Compound  Symmetry  System  Theory  Result
RbIn4As3S2  #115  -  r2SCAN+rVV10  mass per unit volume 4.93 g/cm³; decomposition energy ΔEd (compound minus competing phases) 44 meV/atom; cohesive energy 3.32 eV per atom
CuIn31P31I  #160  no spin  r2SCAN+rVV10  mass per unit volume 4.78 g/cm³; cohesive energy 3.41 eV per atom
GaSn2Br5  #63  -  r2SCAN meta-GGA  mass per unit volume 3.86 g/cm³; decomposition energy ΔEd (compound minus competing phases) 84 meV/atom; cohesive energy 2.71 eV per atom
Na3LiP4O12  C2  -  r2SCAN meta-GGA  mass per unit volume 2.66 g/cm³; decomposition energy ΔEd (compound minus competing phases) 19 meV/atom; cohesive energy 5.02 eV per atom
Na2LiTi3As3  P63/mcm  -  r2SCAN meta-GGA  mass per unit volume 4.45 g/cm³; decomposition energy ΔEd (compound minus competing phases) 406 meV/atom; cohesive energy 3.39 eV per atom; N(EF) 0.17 per eV per atom
Ti2ZnSb3  #137  -  r2SCAN meta-GGA  mass per unit volume 7.19 g/cm³; decomposition energy ΔEd (compound minus competing phases) 42 meV/atom; cohesive energy 3.45 eV per atom; N(EF) 0.44 per eV per atom
Ta6V13WS38  #147  -  r2SCAN meta-GGA  mass per unit volume 4.68 g/cm³; decomposition energy ΔEd (compound minus competing phases) 34 meV/atom; cohesive energy 5.05 eV per atom; N(EF) 0.22 per eV per atom
HfZnGaAl  #47  -  r2SCAN meta-GGA  mass per unit volume 8.73 g/cm³; decomposition energy ΔEd (compound minus competing phases) 2 meV/atom; cohesive energy 3.99 eV per atom; N(EF) 0.22 per eV per atom